According to r²SCAN on PBEsol geometries, atomic site-swapping disorder in MoSi2 [I4/mmm] (chemical long-range order 0.90 (1 ordered, 0 random), spin-polarized from a ferromagnetic start) (remark: this functional tends to overestimate metals' moments; relaxed without spin) has an average local moment magnitude of 0.00 Bohr magnetons and a maximum absolute atomic magnetic moment of 0.38 Bohr magnetons.

According to r²SCAN on PBEsol geometries, antisite disorder in Co2Si [Pnma] (long-range order parameter 0.51, where 1 is ordered and 0 random, begun with parallel moments) (remark: any ferromagnetism of this host is weak, and may not be real; a cell changed shape, which a film might not allow; this functional tends to overestimate metals' moments) has an average local moment magnitude of 0.69 Bohr magnetons and a maximum absolute atomic magnetic moment of 1.94 Bohr magnetons.

According to r²SCAN on PBEsol geometries, Ni lattice sites left vacant at random in Ni3Al [Pm-3m] (5.8 per 100 lattice sites, i.e. 8% of the Ni sublattice, ferromagnetic initialization) (remark: any ferromagnetism of this host is weak, and may not be real; this functional tends to overestimate metals' moments) has an average local moment magnitude of 0.21 Bohr magnetons and a maximum absolute atomic magnetic moment of 0.39 Bohr magnetons.

According to LDA on PBEsol geometries, randomly placed Al vacancies in Ni5Al3 [Cmmm] (6.2 per 100 lattice sites, or 17% of the Al sites, begun with parallel moments) has an average local moment magnitude of 0.00 Bohr magnetons and a maximum absolute atomic magnetic moment of 0.00 Bohr magnetons.

At the LDA on PBEsol geometries level, randomly placed Os atoms on Al sites in OsAl [Pm-3m] (6.1 per 100 lattice sites, or 12% of the Al sites, begun with parallel moments) (remark: relaxed without spin) shows an average local moment magnitude of 0.01 Bohr magnetons and a maximum absolute atomic magnetic moment of 0.70 Bohr magnetons.